Calculated properties

[optB88-vdW] CaGaAl (P63/mmc), on the lattice of CaGaSn: theoretical band gap Eg = 0.00 eV